Computed values

With r2SCAN, we obtain for Al₅Co₄Ta (P4/mmm) a ρ × λ (worst axis) of 20.4 ×10⁻¹⁶ Ω m².

With r2SCAN, we obtain for B₂FeHf (Pnma) a ρ × λ (worst axis) of 24.5 ×10⁻¹⁶ Ω m² and a spin polarization P of the electric current of -9 %.

With r2SCAN, we obtain for Ru₃VY₂ (Cmmm) a ρ × λ (worst axis) of 20.3 ×10⁻¹⁶ Ω m².

Calculations on Au₅Ca₆P (Immm) with r2SCAN yield a ρ × λ (worst axis) of 34.2 ×10⁻¹⁶ Ω m².

With r2SCAN, we obtain for BaIn₂Zn₂ (I4/mmm) a ρ × λ (worst axis) of 17.7 ×10⁻¹⁶ Ω m².

Calculations on Ag₃Cl₈Pd (R3̄m) with r2SCAN+rVV10 yield a ρ × λ (worst axis) of 163 ×10⁻¹⁶ Ω m² and a spin polarization P of the electric current of -98 %.

Calculations on BiLa₆Si₂Te₃ (C2/m) with r2SCAN+rVV10 yield a ρ × λ (worst axis) of 59.7 ×10⁻¹⁶ Ω m².

Calculations on Cu₆Rh (R3̄m) with r2SCAN yield a ρ × λ (worst axis) of 19.0 ×10⁻¹⁶ Ω m².

Calculations on ordered SrSn₁.₅Ge₀.₅ (Pmm2) with r2SCAN yield a ρ × λ (worst axis) of 24.4 ×10⁻¹⁶ Ω m².

Calculations on Ca₂In₆Sn (P3̄m1) with r2SCAN yield a ρ × λ (worst axis) of 25.4 ×10⁻¹⁶ Ω m².

With r2SCAN, we obtain for Mg4In5Ga (P4/mmm) a ρ × λ (worst axis) of 13.5 ×10⁻¹⁶ Ω m².

With r2SCAN, we obtain for GaMg₂Pt₅ (Pbam) a ρ × λ (worst axis) of 19.0 ×10⁻¹⁶ Ω m².

Calculations on InMgSc (P6₃/mmc) with r2SCAN yield a ρ × λ (worst axis) of 18.4 ×10⁻¹⁶ Ω m² and a spin polarization P of the electric current of -13 %.

Calculations on Bi₂Pd₃Sr (C2/m) with r2SCAN yield a ρ × λ (worst axis) of 32.9 ×10⁻¹⁶ Ω m².

Calculations on Ga₂NiPt₅ (Pbam) with r2SCAN yield a ρ × λ (worst axis) of 23.8 ×10⁻¹⁶ Ω m² and a spin polarization P of the electric current of -2 %.

With r2SCAN, we obtain for CaCu₃Se₃ (R3̄) a ρ × λ (worst axis) of 43.0 ×10⁻¹⁶ Ω m².

With r2SCAN, we obtain for AsB₂Ca₃Pd₉ (P3̄m1) a ρ × λ (worst axis) of 60.7 ×10⁻¹⁶ Ω m².

With r2SCAN, we obtain for AlLa₅Ni₂ (I4/mcm) a ρ × λ (worst axis) of 30.8 ×10⁻¹⁶ Ω m² and a spin polarization P of the electric current of 0.0 %.

Calculations on Ir₂OY₆ (P2₁/c) with r2SCAN yield a ρ × λ (worst axis) of 40.8 ×10⁻¹⁶ Ω m² and a spin polarization P of the electric current of -6 %.

With r2SCAN, we obtain for CoGa (C2/m) a ρ × λ (worst axis) of 60.9 ×10⁻¹⁶ Ω m².

Calculations on PtZn₄Zr₅ (P4/mmm) with r2SCAN yield a ρ × λ (worst axis) of 39.2 ×10⁻¹⁶ Ω m².

Calculations on Ca6Pt2N (P21/c) with r2SCAN yield a ρ × λ (worst axis) of 49.7 ×10⁻¹⁶ Ω m².

With r2SCAN+rVV10, we obtain for Bi₂La₂PSc₂ (I4/mmm) a ρ × λ (worst axis) of 29.1 ×10⁻¹⁶ Ω m².

With r2SCAN, we obtain for La3Rh7P4 (C2/m) a ρ × λ (worst axis) of 26.4 ×10⁻¹⁶ Ω m².

With r2SCAN, we obtain for Si₁₁Y₈ (Imm2) a ρ × λ (worst axis) of 51.1 ×10⁻¹⁶ Ω m².

Calculations on La2NiAgC (P4/mmm) with r2SCAN yield a ρ × λ (worst axis) of 18.0 ×10⁻¹⁶ Ω m².

Calculations on Y2MgSnN (P4/mmm) with r2SCAN yield a ρ × λ (worst axis) of 19.6 ×10⁻¹⁶ Ω m².

Calculations on Sc6PdTe2 (P-62m) with r2SCAN yield a ρ × λ (worst axis) of 57.2 ×10⁻¹⁶ Ω m² and a spin polarization P of the electric current of 11 %.

With r2SCAN, we obtain for AlSn₃Sr₂Zn₄ (P4̄m2) a ρ × λ (worst axis) of 107 ×10⁻¹⁶ Ω m².

With r2SCAN, we obtain for AgCu₄Y₅ (P4/mmm) a ρ × λ (worst axis) of 15.8 ×10⁻¹⁶ Ω m².

Calculations on Ca3AuGa3Ge2 (P-62m) with r2SCAN yield a ρ × λ (worst axis) of 39.2 ×10⁻¹⁶ Ω m².

Calculations on IrNb₂Ta (P4₂/mmc) with r2SCAN yield a ρ × λ (worst axis) of 15.5 ×10⁻¹⁶ Ω m².